Calculated properties

When Ti5MoSe8 (space group P1) (distant pair) is calculated with r2SCAN, the shortest distance between the two Mo atoms is 4.721 Å.